First-principles data

Compound & System & Theory & Remark & ⁶⁷Zn C_Q [MHz] \\
\hline
low-density a-InGaZnO$_4$ model with ρ = 4.75 g·cm⁻³ & Zn atom (bonded to 4 O; 3.70 Å from the defect) at an O vacancy holding two H (charge +2; as one H on metal and a hydroxyl; the missing O was bonded to 2 In and 1 Zn; nearest metals In at 2.0 Å, Zn at 2.5 Å, Zn at 2.8 Å, Zn at 3.7 Å and Ga at 4.0 Å) & HSE06 on r2SCAN geometries & such values missed their lab check; a learned potential made the glass; includes a lasting rearrangement of the glass & -17.8 \\